First-principles data

Calculations on NaLaIn2Cl6 (R3) with EV93 (remark: doubtful) yield a reciprocal of the direction-averaged inverse hole effective mass of 4.662 m_e.
With DFT-PBEsol, we obtain for LuYTa2O8 (P2) a reciprocal of the direction-averaged inverse hole effective mass of 1.872 m_e, a Hill-averaged shear modulus GH of 72.78 GPa, a Young's modulus E in the Hill approximation of 188.6 GPa, a Voigt-Reuss-Hill Poisson ratio ν_VRH of 0.295 and an aggregate compressional wave velocity VP of 5.350 km s⁻¹.
Calculations on K2InCl5 (C2) with r2SCAN+D4 yield a reciprocal of the direction-averaged inverse hole effective mass of 4.141 m_e.
With MS-B86bl, we obtain for Cs4Zn2SnSi (Amm2) a reciprocal of the direction-averaged inverse hole effective mass of 0.923 m_e.